First-principles data

Compound  Case  Theory  Remark  Total energy with respect to the polar structure [meV per 8-atom cell]
monolayer of TaOI2 isostructural with NbOI2  paraelectric reference structure, lattice constants of the ferroelectric phase  GGA-PBEsol  not checked against measurements; it has no polar well  0.0
monolayer of NbOF2 isostructural with NbOI2  paraelectric reference structure, lattice constants of the ferroelectric phase  GGA-PBEsol  not checked against measurements  11.42